Calculated properties

formula, symmetry, method, valence spin splitting [meV], valence spin splitting coefficient α [eV Å], conduction spin splitting [meV], conduction spin splitting coefficient α [eV Å]
Pb2MgBr6, C2/m, r²SCAN + SOC, 0.00, 0.00, 0.00, 0.00